{"formula": "bond scission of adsorbed (CH3)3CNH2 that gives CH3C(CH2)(CH3)NH2* and H* on cobalt (0001)", "xc": "harmonic transition-state theory on optB88-vdW//rev-vdW-DF2", "remark": "the same calculation in rev-vdW-DF2 missed its lab check on barriers", "log₁₀ of the forward rate constant k_f (s⁻¹) at 200 °C": 3.8, "log₁₀ of the forward rate constant k_f (s⁻¹) at 300 °C": 5.3, "log₁₀ of the forward rate constant k_f (s⁻¹) at 400 °C": 6.4, "log10(k_rev/s⁻¹) at 300 °C, per site at unit coverages": 7.1, "log₁₀ of the surface reaction probability per collision from the gas phase at 300 °C": -1.8}
{"formula": "monoclinic hafnia", "case": "Si_{Hf}–C_{O} complex, O site, CN = 3 (Hf), d_avg = 2.08 Å, M = 1 μB (q = +3), 0 μB (q = +2)", "xc": "HSE", "remark": "it has rearranged away from the named sites; such values missed their lab check", "relaxation energy in charge state +3, from the equilibrium geometry of charge state +2 [eV]": 1.47, "Huang-Rhys parameter for charge state +3, from the relaxed geometry of charge state +2": 36, "effective phonon frequency ħΩ for charge state +3 in the +3/+2 configuration coordinate diagram [meV]": 36, "relaxation energy in charge state +2, from the equilibrium geometry of charge state +3 [eV]": 1.39, "Huang-Rhys parameter for charge state +2, from the relaxed geometry of charge state +3": 33, "effective phonon frequency ħΩ for charge state +2 in the +3/+2 configuration coordinate diagram [meV]": 38}
{"formula": "4H-silicon carbide", "case": "P_{Si}–Mg_{Si} complex, 4H polytype, charge -1, C1 symmetry, local vibrational mode: the 2nd highest of 2, mostly of atoms other than the defect's P, in a phonon gap", "xc": "RPBE at r²SCAN's lattice", "remark": "its lab check passed, but had no case like this", "harmonic vibrational wavenumber [cm-1]": 669}
{"formula": "non-crystalline InGaZnO4 formed by cooling at 3 kelvin per picosecond", "case": "Ga atom (neighbours O at 1.79, 1.84 and 1.84 Å; nearest metal Ga at 3.01 Å; 2.02 Å from the defect) with the most spin in its sphere at an O vacancy holding one H (charge 0; as H on metal; the missing O was bonded to 1 In, 1 Ga and 2 Zn; nearest metals Ga at 2.0 Å, In at 2.1 Å, Zn at 2.1 Å, Ga at 2.9 Å and Zn at 3.3 Å)", "xc": "LAK on r²SCAN geometries", "remark": "a learned potential made the glass; this form is never the stable one in HSE06", "local s spin magnetization inside the PAW sphere [electrons]": 0.066, "spin-up minus spin-down p occupancy of the atom's PAW sphere [electrons]": 0.089, "d contribution to the atomic spin moment inside the PAW sphere [electrons]": 0.009}
{"formula": "clean (111) facet of bixbyite-structured In2O3", "case": "reacted HfCl4 (split into Cl3Hf (on In and O) and Cl (on In)), surface concentration Γ = 0.56 nm⁻²", "xc": "r²SCAN on r²SCAN+rVV10 geometries", "remark": "other products may be lower", "vacuum level (VL) shift due to the adsorbate, referenced to the adsorbate-free surface [eV]": 0.79}
{"formula": "bare Ru(0001)", "case": "band of the symmetric C-H stretch of CH3 bonded to C (2 modes per cell) at the reacting site after the step SiH3(NiPr2) → SiH3* + NiPr2*, 1.0 nm² cell", "xc": "GGA-PBEsol", "remark": "such values missed their lab check in r2SCAN+rVV10; the product may have lower forms", "intensity-weighted band centre (harmonic) [cm-1]": 2955}
{"formula": "Br diffusion along the coincidence interface of Rh(111) with Al-terminated α-Al2O3(0001)", "case": "matched at 3:1 surface cells, rotated by 30°, Al2O3 strained by -2.2% and -2.2%", "xc": "GGA-PBEsol", "remark": "the same calculation in r2SCAN missed its lab check; an idealized interface; the cell's two interfaces act on each other across the thin layer", "relative energy of substitutional Br, referenced to the most stable Br state there [eV]": 0.28, "relative energy of the substitutional Br–vacancy pair on Rh sites, referenced to the most stable Br state there [eV]": 0.00}
{"formula": "indium gallium oxide (amorphous, 2 In per 1 Ga)", "case": "Ga atom (bonded to 4 O; to 5 O without the defect; 2.65 Å from the defect) at interstitial H (charge -1; as H on metal; nearest metals In at 1.8 Å, In at 2.0 Å, Ga at 2.7 Å, In at 3.5 Å and In at 3.6 Å)", "xc": "HSE06 on r²SCAN geometries", "remark": "such values missed their lab check; a learned potential made the glass; usually not the lowest form at this charge; includes a lasting rearrangement of the glass; the sign means little, as η is near 1", "⁷¹Ga quadrupolar coupling constant C_Q [MHz]": -13.6}
{"formula": "single W adatom on Ta(110) with 0.25 ML Zr substituted into the top layer", "xc": "transition-state theory on RPBE with r²SCAN+rVV10's prefactor", "remark": "not checked against measurements; the added element's arrangement is assumed; the prefactor is assumed, and may be tenfold off", "site-exchange rate per path with a top-layer atom, 25 °C [s⁻¹]": 5.7e-26, "site-exchange rate per path with a top-layer atom, 100 °C [s⁻¹]": 2.2e-18, "site-exchange rate per path with a top-layer atom, 250 °C [s⁻¹]": 9.6e-10, "site-exchange rate per path with a top-layer atom, 400 °C [s⁻¹]": 6e-05}
{"formula": "F-decorated V_N near the interface between Si3N4 and the polar Al0.25Ga0.75N surfaces", "case": "1.4 Å into Al0.25Ga0.75N from its metal-face (0001) plane, which forms interface 1 with Si3N4", "xc": "HSE", "remark": "one site in one model; shallow levels aren't counted", "energetically favoured charge state with E_F at the top of the Al0.25Ga0.75N valence band [e]": 2, "most stable defect charge when the Fermi energy is at the bottom of the Al0.25Ga0.75N conduction band [e]": 0.00}
{"formula": "amorphous In-Zn oxide (In:Zn = 5:1)", "case": "10 O atoms (those within 4 Å of the defect) at an O vacancy holding one H (charge +1; as H on metal; the missing O was bonded to 4 In; nearest metals In at 2.1 Å, In at 2.2 Å, In at 2.2 Å, In at 2.4 Å and In at 3.8 Å)", "xc": "r²SCAN", "remark": "not checked against measurements; a learned potential made the glass; includes a lasting rearrangement of the glass; without the cell's charged background, about 0.2 eV higher per unit of positive charge", "average O 1s XPS binding-energy shift (initial-state approximation, referenced to the same atoms without the defect) [eV]": 0.05}
{"formula": "gas-phase silylation Rh(Me-amd)(CO)2 + Si2H6 → Rh(SiH3)(CO)2 + SiH3N(C(CH3)(NCH3))(CH3)", "case": "Me-amd: N,N'-dimethylacetamidinate", "xc": "ωB97M-V//ωB97X-D3(BJ)", "κ_Eckart (highest TS, 100 °C)": 1, "κ_Eckart (highest TS, 200 °C)": 1, "κ_Eckart (highest TS, 300 °C)": 1, "κ_Eckart (highest TS, 400 °C)": 1}
{"formula": "dried non-crystalline SiO2 with strained, surface-exposed Si and free OH at an areal density of 1.4 nm⁻²", "case": "Si atom (bonded to H and 3 N) of intact adsorbed SiH(NMe2)3, surface concentration Γ = 0.69 nm⁻²", "xc": "r²SCAN+rVV10", "remark": "one small patch, and a learned potential made the glass; the surface is metastable, as it has a lower form; at best metastable, as a reacted form is lower", "bond distance R(Si–H) [Å]": 1.46, "smallest bonded Si–N distance [Å]": 1.69, "maximum bond distance r_max(Si–N) [Å]": 1.86, "vertical position with respect to the top non-H surface atom prior to adsorption [Å]": 0.6}
{"formula": "HfSiO4 (hafnium silicate)", "sg": "I4_1/amd", "case": "point defect F_{O}, spin-polarized, total moment 0 μB at charge state +1 and 1 μB at charge state 0", "xc": "r²SCAN", "remark": "one charge is never the lowest (negative U); this method missed its lab check", "(+1/0) charge transition level above the VBM [eV]": 5.32, "(+1/0) charge transition level below the CBM [eV]": 0.67}
{"formula": "3C-SiC (F-43m) with Cd on 3.12% of the Si sites (1.5×10²¹ cm⁻³)", "case": "periodic array of neutral dopants, at the undoped r2SCAN lattice", "xc": "r²SCAN", "remark": "not checked against measurements", "average relative lattice constant change expected on relaxing the supercell [%]": 0.518, "(Δa/a)/N_dopant [Å3]": 3.43, "theoretical band gap change due to dopant-induced lattice strain alone [eV]": 0.010}
{"formula": "Al(N(CH3)2)2(CH3) adsorbed on Al-terminated D023-ZrAl3(110)", "xc": "r²SCAN+rVV10//rev-vdW-DF2", "remark": "the same calculation in rev-vdW-DF2 missed its lab check on binding energies", "ΔG of adsorption at 200 °C and a pressure of 10 Pa, harmonic adsorbate model [eV]": -1.37, "ΔG of adsorption at 300 °C and a pressure of 10 Pa, harmonic adsorbate model [eV]": -1.04, "ΔG of adsorption at 400 °C and a pressure of 10 Pa, harmonic adsorbate model [eV]": -0.72}
{"formula": "a shorted capacitor of polar (Pca21) Hf0.5Zr0.5O2 (001) between Mo(110) electrodes", "case": "8 cation planes thick, ordered alloy, bcc Mo strained to fit the film, abrupt single-domain model, polarization counted from cubic fluorite, with Al in place of the metal of the electrode's first plane at its top interface", "xc": "RPBE on r²SCAN+rVV10 geometries", "remark": "not checked against measurements; an electrode reconstructed", "change in mean electron barrier of both interfaces on polarization reversal (P_up − P_down) [eV]": -0.34, "ΔE (P_up state minus P_down state) [J/m²]": 0.41}
{"formula": "(111)-oriented CdF2 surface", "case": "reaction CdI* + F* + SiI4(g) → CdI2* + SiFI3(g) at a top Cd atom (originally bonded to 7 F), 1.50 nm² surface cell", "xc": "HSE06-D3(BJ)//r²SCAN+rVV10", "remark": "not checked against measurements; a state may be metastable", "reaction energy of the ligand uptake step [eV]": -1.72}
{"formula": "gas-phase ion-pair formation e⁻ + Hdmap → CH3CH(CH2)OH⁻ + NMe2⁺ (rearranged) + e⁻", "case": "parent molecule: 1-dimethylamino-2-propanol", "xc": "CCSD(T)//ωB97X-D3(BJ)", "remark": "not checked against measurements", "E_th (thermochemical, 0 K) [eV]": 8.57}
{"formula": "cubic diamond (carbon)", "case": "Va_{C}–Al_{C} complex, charge -2, spin 1/2, about C2h symmetry, nucleus: C with 4 C at 1.54 to 1.55 Å, 2.47 Å from the atom with the most spin, mean of 4 alike", "xc": "r²SCAN on HSE06 geometries", "integrated spin magnetization in the atom's Voronoi volume [electrons]": 0.011}
{"formula": "t-phase HfO2 (space group P42/nmc) with 3.12 cation% Mg and 3.12 cation% Mo", "case": "fully relaxed Hf30MgMoO64 supercell, one special quasi-random structure", "xc": "r²SCAN+rVV10", "mean net Bader charge of Mg [e]": 1.77, "mean net Bader charge of Hf [e]": 2.74, "mean net Bader charge of Mo [e]": 2.81, "mean net Bader charge of O [e]": -1.36}
{"formula": "amorphous InGaZnO_x (In/Ga/Zn molar ratio 1/3/2)", "case": "O atom (bonded to 2 Ga and 2 Zn; 3.63 Å from the defect) at interstitial H (charge +1; as a hydroxyl; nearest metals Ga at 2.5 Å, Ga at 2.5 Å, Ga at 3.3 Å, Zn at 3.4 Å and Ga at 3.5 Å)", "xc": "HSE06 on r²SCAN geometries", "remark": "such values missed their lab check; a learned potential made the glass", "¹⁷O quadrupole coupling C_Q (eQV_zz/h) [MHz]": 3.06}
{"formula": "SiO2 on Si(001)", "case": "Si atom (bonded to 1 C at 1.86 Å and 3 Si at 2.33 to 2.40 Å; bonded to the added C; 0.7 Å into the Si from the interface) at a Si dangling bond (backed by three Si, a model of the Pb1 centre) with added CH3 (charge 0; 0.5 Å into the amorphous SiO2 from the interface) in a stack", "xc": "HSE06 ΔSCF", "remark": "atoms' shifts narrowly missed their lab check; one small model of the interface; the frozen core made Si's shifts 12% too large in test molecules", "XPS binding-energy shift of Si 2p from the same atom's defect-free value [eV]": -0.15}
{"formula": "bond scission in CH3I* yielding CH3* + I* on Si-terminated HfSi(210) (axes chosen so that b < c < a)", "xc": "RPBE//rev-vdW-DF2", "remark": "not checked against measurements", "reaction energy for separately adsorbed reactants and products [eV]": -0.73}